Computed values

Formula, Space group, Case, Functional, Remark, Result
C₈H₈ClNO₆, P1̄, -, rVV10, doubtful, hole conductivity effective mass (directional harmonic mean) 8.511 m_e
In5Ga3Se8, Pm, -, evGW@r2SCAN, -, calculated bandgap 1.23 eV
MoSi₃C₄, Fmm2, Aem2 order, DFT-HSE06, doubtful: it includes the strain energy of another functional's geometry, formation energy from the elements 0.15 eV atom⁻¹
niobium manganese arsenide (NbMnAs), P6̄2m, -, SevenNet-0 (machine-learned potential), not the ground state; without LO-TO splitting, highest-frequency Γ mode without LO–TO splitting 258 cm^-1
Fe₇Re₆ intermetallic, R3̄m, -, PET-OMat-S (machine-learned potential), without LO-TO splitting, highest-frequency Γ mode without LO–TO splitting 377 cm^-1
potassium gold tin germanide (K₄Au₄SnGe), C2, -, AM05, doubtful: it includes the strain energy of another functional's geometry, formation energy from the elements -0.19 eV atom⁻¹
cesium sodium iridium chloride (Cs₂NaIrCl₆), Fm3̄m, on the lattice of Cs2AgIrCl6, DFT-HSE06, -, calculated bandgap 3.13 eV
C15 Co₂Zr, Fd3̄m, +1.5% biaxial strain in the (001) plane, EAM (force field), -, strain energy per atom 3.909 meV/atom; ⟨σ∥⟩ (tension positive) 2.945 GPa